Computed values

ωB97X-D3(BJ) run on gaseous TeMe(OtBu)⁺, doublet, cation of: (tert-butoxo)(methyl)tellurium finished: net Hirshfeld charge on the Te atom = 0.71 e, total Hirshfeld charge of the methyl group = 0.15 e, t-butoxide ligand charge (Hirshfeld) = 0.14 e, spin population (Hirshfeld) of the tellurium atom = 0.75, CH3 spin population (Hirshfeld) = 0.04, Hirshfeld spin population of the tert-butoxy group = 0.21